Relaxed structures from a DFT study of interstitial Li at the As core of the 90° Shockley partial in GaAs (F-43m)

They can include metastable forms and reference structures, such as a clean host or a free molecule. Learned potentials proposed many of the starting structures, and made any amorphous part.

The defect in the dipole's cell (As288Ga288Li, net moment 1 μB), relaxed in r2SCAN:
577
Lattice="19.6274 -19.6999 0.0151 21.968 19.6999 -0.0305 0 0 16.0337" pbc="T T T"
As 20.435 -16.831 0.021
Ga 22.723 -15.999 0.018
As 15.673 -13.548 0.021
As 22.619 -13.545 0.011
Ga 17.995 -12.721 0.02
As 10.98 -10.261 0.025
As 17.963 -10.258 0.012
Ga 20.282 -9.439 0.007
As 20.314 -6.98 0.005
Ga 29.459 -6.252 0.01
Ga 22.631 -6.157 -0.002
Ga 8.597 -6.127 0.02
Ga 15.698 -6.144 0.002
As 29.508 -3.833 -0.004
As 8.508 -3.667 0.023
As 15.822 -3.686 -0.003
As 36.207 -3.746 0.018
Ga 3.818 -2.874 0.019
Ga 18.182 -2.87 -0.001
As 18.518 -0.424 -0.003
As 38.245 -0.44 -0.013
Ga 1.131 0.415 0.027
As 35.421 2.8 0.023
As 21.14 2.871 -0.009
As 14.356 3.004 -0.008
Ga 30.591 3.587 0.038
Ga 23.477 3.701 -0.013
Ga 37.753 3.688 0.014
Ga 16.641 3.759 -0.005
As 30.606 6.082 0.013
As 16.708 6.194 0
As 23.584 6.157 -0.007
Ga 32.937 6.948 -0.002
Ga 19.004 6.999 -0.007
Ga 25.916 6.965 -0.005
As 19.021 9.445 -0.002
As 25.949 9.428 -0.003
Ga 14.424 10.233 0.017
Ga 28.275 10.248 0.009
Ga 21.321 10.265 -0.008
As 21.282 12.719 -0.008
As 28.25 12.716 -0.003
Ga 16.671 13.509 0.001
Ga 23.586 13.538 -0.01
As 23.482 15.994 -0.015
Ga 18.846 16.798 -0.006
Ga 31.769 -2.954 0.114
As 31.349 -0.583 0.084
As 3.476 -0.42 0.077
Ga 35.917 0.304 0.072
Ga 7.908 0.411 0.069
As 14.391 12.673 0.052
Ga 13.889 0.622 0.257
Li 33.227 1.052 0.864
Ga 11.634 0.617 1.319
Ga 12.174 -6.061 1.949
As 12.235 -3.575 1.86
Ga 24.302 0.418 1.928
As 10.97 2.937 1.9
Ga 8.706 7.019 1.947
As 16.987 -16.828 2.036
Ga 19.287 -15.99 2.027
As 19.171 -13.537 2.02
As 26.048 -13.503 1.991
Ga 14.483 -12.742 2.03
Ga 21.474 -12.717 2.014
As 14.468 -10.261 2.015
As 21.433 -10.263 2.009
As 28.31 -10.252 1.985
Ga 30.622 -9.493 1.997
Ga 9.815 -9.402 2.032
Ga 16.801 -9.434 2.019
Ga 23.734 -9.438 2.006
As 30.61 -7.07 1.995
As 16.836 -6.966 2.021
As 23.753 -6.989 2.003
As 9.827 -6.908 2.02
Ga 19.172 -6.154 2.011
Ga 26.056 -6.184 1.994
As 5.03 -3.677 2.032
As 19.295 -3.693 2.015
As 26.136 -3.732 1.99
Ga 28.439 -2.951 1.983
Ga 21.632 -2.861 1.997
Ga 35.111 -2.885 2.035
Ga 14.674 -2.817 1.981
As 28.665 -0.488 1.977
As 34.716 -0.497 2.041
As 21.946 -0.412 1.984
Ga 17.484 0.422 2.022
Ga 39.317 0.419 2.003
As 4.242 2.871 2.007
As 17.713 2.876 1.999
As 24.635 2.864 1.982
Ga 20.02 3.704 1.997
Ga 27.017 3.651 1.983
Ga 6.493 3.759 1.966
Ga 13.213 3.828 1.971
As 27.09 6.124 1.993
As 34.107 6.095 2.008
As 13.27 6.245 1.998
As 20.127 6.158 1.997
Ga 29.441 6.92 2.026
Ga 15.574 7 2.003
Ga 22.437 6.986 1.996
As 15.577 9.436 2.013
As 22.473 9.443 1.998
As 29.465 9.414 2.011
Ga 17.869 10.255 2.001
Ga 24.788 10.265 1.998
As 17.829 12.701 2.002
As 24.763 12.727 1.997
Ga 20.118 13.526 1.998
Ga 27.081 13.56 2.003
As 20.013 15.977 1.994
Ga 22.294 16.81 1.989
As 22.004 19.269 1.994
Ga 32.873 -6.197 2.073
As 32.846 -3.755 2.138
Ga 7.348 -2.804 2.067
As 15.189 -0.402 2.06
Ga 4.655 0.426 2.071
As 31.708 2.762 2.114
Ga 34.211 3.615 2.063
As 7.04 -0.348 2.207
Ga 30.983 0.316 2.327
As 11.754 -0.366 3.651
Ga 11.179 -2.761 3.918
Ga 27.581 0.387 3.935
Ga 35.924 0.393 3.904
Ga 9.86 3.811 3.931
As 9.849 6.239 3.943
As 20.443 -16.826 4.032
Ga 22.731 -15.993 4.027
As 15.692 -13.534 4.029
As 22.62 -13.543 4.018
Ga 18.009 -12.712 4.024
Ga 24.91 -12.719 4.009
As 10.979 -10.268 4.032
As 17.973 -10.255 4.019
As 24.865 -10.275 4.007
Ga 27.16 -9.474 3.993
Ga 13.302 -9.395 4.012
Ga 20.289 -9.439 4.014
As 20.319 -6.983 4.011
As 27.155 -7.043 3.996
As 13.32 -6.905 3.988
Ga 29.465 -6.326 3.995
Ga 22.631 -6.156 4.006
Ga 15.675 -6.114 4.023
Ga 8.672 -6.016 4.03
As 29.459 -3.916 3.974
As 22.742 -3.702 4.002
As 36.245 -3.749 4.02
As 15.769 -3.646 4.031
As 8.698 -3.506 4.035
Ga 3.793 -2.885 4.026
Ga 18.15 -2.851 4.015
Ga 25.056 -2.885 3.993
As 3.468 -0.427 4.028
As 25.289 -0.43 3.986
As 38.249 -0.426 4.015
Ga 1.149 0.421 4.015
Ga 20.846 0.424 4.015
As 28.14 2.808 4.019
As 35.466 2.839 4.035
As 14.287 2.879 3.958
As 21.148 2.873 3.997
As 7.578 2.996 3.993
Ga 16.583 3.696 3.998
Ga 23.485 3.701 3.987
Ga 37.773 3.71 4.007
As 16.681 6.149 4.004
As 23.594 6.162 3.994
Ga 32.938 6.937 4.023
Ga 12.141 7.027 4
Ga 18.982 6.971 4
Ga 25.927 6.98 3.992
As 19.01 9.422 4
As 12.132 9.452 4.002
As 25.97 9.451 3.997
Ga 14.433 10.235 4.015
Ga 21.31 10.251 4.002
Ga 28.302 10.288 4.005
As 14.41 12.669 4.032
As 21.275 12.705 4.002
As 28.307 12.775 4
Ga 16.688 13.508 4.012
Ga 23.576 13.528 4
As 23.465 15.983 3.997
Ga 18.873 16.814 4.004
As 18.497 -0.406 4.068
Ga 14.054 0.411 4.051
Ga 30.571 3.57 4.139
As 30.599 6.068 4.058
Ga 31.673 -3.025 4.174
Ga 8.067 0.61 4.28
As 31.169 -0.63 4.699
Ga 10.321 0.608 5.343
As 28.868 -0.624 5.744
As 34.865 -0.455 5.925
As 10.945 2.929 5.912
As 16.983 -16.823 6.047
Ga 19.286 -15.99 6.04
As 19.17 -13.536 6.032
As 26.047 -13.501 6.026
Ga 14.513 -12.703 6.029
Ga 21.474 -12.718 6.026
As 21.433 -10.263 6.02
As 28.311 -10.254 5.997
As 14.484 -10.235 6.014
Ga 30.613 -9.473 6.021
Ga 9.815 -9.402 6.034
Ga 16.814 -9.425 6.02
Ga 23.735 -9.44 6.009
As 16.847 -6.965 6.013
As 23.754 -6.991 6.01
As 30.608 -7.045 6.022
As 9.826 -6.909 6.032
Ga 19.179 -6.153 6.014
Ga 26.061 -6.199 6.003
Ga 12.171 -6.061 6.011
As 26.129 -3.754 6
As 5.006 -3.706 6.022
As 19.3 -3.697 6.009
As 12.224 -3.57 6.007
Ga 28.434 -3.026 5.963
Ga 21.635 -2.866 6.007
Ga 35.098 -2.921 6.008
Ga 7.314 -2.826 6.02
As 21.943 -0.417 6.017
Ga 24.256 0.438 6
Ga 39.35 0.428 6.005
As 4.238 2.881 6.02
As 17.692 2.871 6.007
As 24.611 2.88 6.001
Ga 13.235 3.726 5.97
Ga 20.012 3.693 5.999
Ga 26.973 3.696 5.99
Ga 34.265 3.684 6.044
Ga 6.501 3.761 6.023
As 34.161 6.148 6.02
As 13.259 6.171 5.987
As 20.121 6.152 6.004
As 27.074 6.157 6.006
Ga 8.711 7.01 5.964
Ga 15.554 6.979 6.005
Ga 22.435 6.976 5.999
Ga 29.423 6.958 6.032
As 15.57 9.421 6.016
As 22.469 9.433 6.004
As 29.457 9.438 6.016
Ga 17.868 10.233 6.005
Ga 24.786 10.251 6.002
As 17.839 12.677 6.003
As 24.755 12.711 6.002
Ga 20.122 13.525 6.008
Ga 27.07 13.537 5.999
As 20.025 15.978 6.007
Ga 22.305 16.818 6.008
As 22.051 19.283 6.013
Ga 32.904 -6.268 6.063
As 32.877 -3.836 6.114
Ga 14.634 -2.787 6.057
As 6.776 -0.41 6.102
Ga 4.49 0.424 6.059
Ga 17.317 0.427 6.068
As 31.934 2.808 6.132
As 14.923 -0.335 6.196
Ga 32.608 0.421 6.378
As 10.197 -0.394 7.658
Ga 10.821 -2.787 7.92
As 25.475 -0.421 7.922
Ga 27.869 0.411 7.856
Ga 35.941 0.373 7.926
Ga 9.873 3.778 7.93
As 20.447 -16.825 8.046
Ga 22.732 -15.991 8.039
As 15.684 -13.533 8.038
As 22.629 -13.536 8.03
Ga 18.003 -12.71 8.036
Ga 24.909 -12.675 8.019
As 10.98 -10.258 8.042
As 17.969 -10.249 8.029
As 24.88 -10.233 8.015
Ga 13.311 -9.42 8.021
Ga 20.288 -9.433 8.024
Ga 27.184 -9.433 8.002
As 20.319 -6.974 8.022
As 27.202 -6.987 8.008
As 13.35 -6.946 7.996
Ga 22.637 -6.152 8.015
Ga 29.509 -6.2 8.02
Ga 8.597 -6.125 8.037
Ga 15.697 -6.143 8.021
As 36.233 -3.786 8.002
As 8.508 -3.665 8.04
As 15.82 -3.685 8.015
As 22.755 -3.692 8.011
As 29.565 -3.746 8.007
Ga 3.822 -2.876 8.042
Ga 18.178 -2.868 8.018
Ga 25.077 -2.865 7.996
As 18.511 -0.422 8.019
As 38.251 -0.436 8
Ga 20.832 0.427 8.005
As 35.458 2.817 8.038
As 7.63 2.884 8.005
As 21.135 2.875 8.009
As 28.183 2.85 7.964
As 14.355 3.003 8.007
Ga 23.47 3.708 8.005
Ga 37.765 3.708 8.025
Ga 16.64 3.762 8.009
As 30.602 6.1 8.03
As 9.842 6.209 7.962
As 16.707 6.197 8.012
As 23.58 6.162 8.01
Ga 12.14 6.987 7.989
Ga 19.003 6.998 8.01
Ga 25.912 6.971 8.013
Ga 32.94 6.951 8.019
As 12.134 9.415 7.995
As 19.021 9.444 8.014
As 25.947 9.433 8.013
Ga 14.431 10.214 8.026
Ga 21.322 10.262 8.011
Ga 28.274 10.252 8.021
As 21.285 12.715 8.013
As 28.249 12.718 8.012
Ga 16.69 13.474 8.004
Ga 23.589 13.536 8.011
As 23.487 15.991 8.011
Ga 18.859 16.798 8.008
As 3.494 -0.42 8.109
Ga 1.159 0.42 8.071
Ga 7.908 0.412 8.087
Ga 30.592 3.613 8.07
As 14.406 12.649 8.057
Ga 31.881 -3.017 8.178
Ga 13.888 0.622 8.274
As 32.452 -0.629 8.667
Ga 11.633 0.616 9.336
As 34.71 -0.612 9.799
As 12.235 -3.574 9.878
As 28.755 -0.475 9.911
Ga 24.319 0.424 9.945
As 10.969 2.935 9.917
As 16.993 -16.821 10.048
Ga 19.293 -15.985 10.047
As 19.173 -13.533 10.037
As 26.047 -13.504 10.009
Ga 14.471 -12.749 10.04
Ga 21.477 -12.712 10.031
As 14.465 -10.265 10.032
As 21.439 -10.258 10.025
As 28.306 -10.257 10.002
Ga 30.615 -9.505 10.01
Ga 9.816 -9.398 10.048
Ga 16.798 -9.436 10.035
Ga 23.74 -9.431 10.022
As 30.604 -7.082 10.012
As 16.835 -6.966 10.037
As 23.765 -6.98 10.017
As 9.828 -6.905 10.037
Ga 19.172 -6.153 10.027
Ga 26.071 -6.172 10.009
Ga 12.174 -6.059 9.966
As 19.297 -3.692 10.031
As 26.16 -3.716 10.001
Ga 35.11 -3.03 10.022
Ga 21.635 -2.858 10.012
Ga 28.468 -2.934 10.006
Ga 14.673 -2.816 9.999
As 21.958 -0.41 9.996
Ga 17.48 0.426 10.043
Ga 39.292 0.425 10.018
As 4.244 2.871 10.029
As 17.711 2.88 10.017
As 24.634 2.87 9.995
Ga 34.156 3.562 10.027
Ga 20.018 3.707 10.017
Ga 27.012 3.659 10.002
Ga 6.494 3.759 9.985
Ga 13.213 3.826 9.987
As 27.088 6.131 10.009
As 34.102 6.067 10.016
As 13.271 6.242 10.014
As 20.124 6.162 10.017
Ga 29.435 6.939 10.041
Ga 8.704 7.014 9.963
Ga 15.575 6.994 10.02
Ga 22.436 6.986 10.017
As 15.579 9.428 10.031
As 22.472 9.443 10.018
As 29.462 9.427 10.025
Ga 17.87 10.249 10.021
Ga 24.788 10.264 10.018
As 17.829 12.695 10.024
As 24.764 12.725 10.018
Ga 20.117 13.523 10.017
Ga 27.082 13.557 10.022
As 20.01 15.975 10.014
Ga 22.291 16.811 10.01
As 21.985 19.27 10.019
Ga 32.893 -6.31 10.104
As 5.032 -3.68 10.053
Ga 7.35 -2.805 10.087
As 15.187 -0.401 10.079
Ga 4.665 0.426 10.098
As 31.703 2.77 10.115
As 32.862 -3.886 10.198
As 7.047 -0.348 10.229
Ga 31.013 0.39 10.338
As 11.753 -0.365 11.669
Ga 11.179 -2.761 11.936
Ga 27.656 0.378 11.909
Ga 9.861 3.808 11.948
Ga 22.73 -15.993 12.047
As 15.677 -13.547 12.04
As 22.618 -13.544 12.036
Ga 17.998 -12.721 12.038
Ga 24.908 -12.72 12.027
As 10.981 -10.268 12.046
As 17.969 -10.262 12.034
As 24.863 -10.275 12.024
Ga 27.158 -9.476 12.011
Ga 13.303 -9.394 12.027
Ga 20.286 -9.442 12.029
As 20.321 -6.984 12.025
As 27.152 -7.044 12.014
As 13.321 -6.904 12.005
Ga 29.462 -6.33 12.014
Ga 22.634 -6.155 12.019
Ga 15.676 -6.113 12.039
Ga 8.673 -6.017 12.048
As 29.457 -3.918 11.997
As 22.751 -3.699 12.012
As 15.771 -3.645 12.047
Ga 3.791 -2.886 12.044
Ga 25.067 -2.877 12.003
Ga 18.152 -2.85 12.031
As 3.46 -0.429 12.046
As 25.34 -0.425 11.983
As 38.097 -0.434 11.959
Ga 1.137 0.418 12.033
Ga 20.855 0.423 12.029
Ga 35.709 0.401 11.969
As 28.148 2.813 12.024
As 35.42 2.849 12.021
As 14.287 2.88 11.976
As 21.15 2.873 12.014
As 7.579 2.994 12.011
Ga 16.583 3.697 12.017
Ga 23.488 3.699 12.007
Ga 37.754 3.693 12.008
As 9.848 6.235 11.96
As 16.68 6.151 12.025
As 23.596 6.16 12.013
Ga 32.94 6.938 12.025
Ga 12.139 7.022 12.016
Ga 18.98 6.973 12.021
Ga 25.929 6.977 12.013
As 12.129 9.444 12.017
As 19.007 9.425 12.025
As 25.971 9.448 12.016
Ga 14.437 10.204 12.044
Ga 21.308 10.251 12.022
Ga 28.301 10.289 12.025
As 21.272 12.706 12.022
As 28.308 12.774 12.019
Ga 16.682 13.494 12.036
Ga 23.574 13.527 12.019
As 23.462 15.982 12.015
Ga 18.849 16.811 12.011
As 20.442 -16.828 12.051
As 36.226 -3.757 12.059
As 8.699 -3.507 12.053
As 18.503 -0.404 12.082
Ga 14.053 0.412 12.07
Ga 30.564 3.614 12.109
As 30.594 6.098 12.07
As 14.415 12.629 12.08
Ga 31.681 -3.049 12.184
Ga 8.072 0.609 12.3
As 31.157 -0.645 12.579
Ga 10.323 0.609 13.365
As 28.863 -0.631 13.77
As 10.946 2.93 13.93
As 19.158 -13.545 14.046
As 26.045 -13.505 14.043
Ga 14.509 -12.707 14.044
Ga 21.465 -12.725 14.042
As 21.426 -10.27 14.036
As 28.305 -10.261 14.014
As 14.484 -10.239 14.029
Ga 30.608 -9.481 14.035
Ga 9.817 -9.404 14.049
Ga 16.814 -9.427 14.036
Ga 23.727 -9.445 14.025
As 30.591 -7.058 14.043
As 16.849 -6.967 14.029
As 23.746 -6.996 14.024
As 9.828 -6.911 14.049
Ga 19.181 -6.154 14.028
Ga 26.051 -6.2 14.019
Ga 12.172 -6.061 14.028
As 26.119 -3.754 14.014
As 5.007 -3.707 14.038
As 19.305 -3.697 14.022
As 12.226 -3.57 14.024
Ga 28.429 -3.038 13.998
Ga 21.641 -2.867 14.019
Ga 35.056 -2.931 14.049
Ga 7.314 -2.827 14.037
As 34.803 -0.467 14.035
As 21.963 -0.419 14.023
Ga 24.285 0.427 14.007
Ga 39.253 0.415 13.979
As 4.238 2.878 14.036
As 17.694 2.87 14.025
As 24.619 2.873 14.017
Ga 13.236 3.728 13.988
Ga 20.015 3.692 14.017
Ga 26.984 3.68 14.009
Ga 6.501 3.758 14.04
As 27.079 6.145 14.023
As 13.258 6.173 14.006
As 20.122 6.151 14.022
As 34.158 6.151 14.031
Ga 8.708 7.005 13.979
Ga 15.555 6.975 14.031
Ga 22.437 6.974 14.017
As 15.57 9.416 14.05
As 22.47 9.432 14.022
As 29.458 9.439 14.036
Ga 17.863 10.242 14.03
Ga 24.787 10.249 14.021
As 17.827 12.69 14.037
As 24.755 12.709 14.019
Ga 20.113 13.531 14.024
Ga 27.071 13.536 14.017
As 20.008 15.986 14.019
Ga 22.29 16.821 14.018
As 21.986 19.281 14.001
As 16.955 -16.831 14.052
Ga 19.269 -16 14.052
Ga 32.883 -6.271 14.087
As 32.84 -3.844 14.146
Ga 14.635 -2.786 14.074
As 6.776 -0.411 14.118
Ga 4.489 0.422 14.072
Ga 17.321 0.427 14.083
As 31.915 2.821 14.096
Ga 34.234 3.688 14.052
Ga 29.423 6.96 14.055
As 14.925 -0.335 14.213
Ga 32.517 0.405 14.259
As 10.197 -0.395 15.677
Ga 10.821 -2.788 15.936
Ga 27.881 0.38 15.885
Ga 9.874 3.78 15.948
Ga 24.899 -12.688 16.035
As 24.863 -10.251 16.032
Ga 27.164 -9.458 16.018
Ga 13.312 -9.422 16.036
As 27.162 -7.024 16.025
As 13.351 -6.947 16.012
As 22.747 -3.698 16.027
Ga 25.066 -2.866 16.015
As 25.465 -0.427 15.954
Ga 20.842 0.423 16.013
As 28.187 2.829 15.987
As 7.631 2.884 16.021
As 9.842 6.211 15.979
Ga 12.14 6.992 16.007
As 12.132 9.42 16.013
